{"compound": "CrNiC", "space_group": "Pc", "method": "r2SCAN", "remark": "the magnetic order is undecided", "magnetization M [μ_B/atom]": 0.0}
{"compound": "BaNi2HfO6", "space_group": "Pmm2", "method": "r2SCAN+U", "highest magnetic moment on any atom [Bohr magnetons]": 1.67, "Js [T]": 0.00, "energy advantage of parallel spin alignment over the best alternative arrangement [meV per magnetic atom]": -66}
{"compound": "TcNi2B2", "space_group": "C2/m", "method": "r2SCAN", "compression modulus [GPa]": 279}
{"compound": "Pb3Se4", "space_group": "C2", "method": "r2SCAN+rVV10", "computed bandgap [eV]": 0.6}